Simulation summary

Within RPBE ΔSCF on r2SCAN+rVV10 geometries, a surface Cu atom (bonded to 8 Cu, and to F of the adsorbate; 0.1 Å above the adsorbate-free surface's top heavy atom; one of 4 alike) beside reacted F2 (split into 2 × F (on Cu)) on bare Cu(100) (coverage 0.99 per nm²) (remark: its lab check passed, but had no case like this; other products may be lower) is found to have a Cu 2p3/2 BE (vs. EF, one-point calibration to experiment) of 932.17 eV and a ΔBE(Cu 2p3/2) vs. the substrate peak of -0.64 eV.